Simulation summary

HSE06 predicts that interstitial O in amorphous InGaZnO4 of low density (4.75 g/cm³) (at a site where it rests at charge 0 as a peroxide ion, with O bonded to Ga at 1.90 Å, In at 2.28 Å, and O bonded to Zn at 2.15 Å, In at 2.25 Å, In at 2.26 Å) (remark: a learned potential made the glass; not checked against measurements, and a related check on crystals missed; a single hole may be bound too weakly; one site in one model; includes a lasting rearrangement of the glass) has a transition level below conduction band (-1/-2) of 1.52 eV and a transition level above valence band (-1/-2) of 1.09 eV.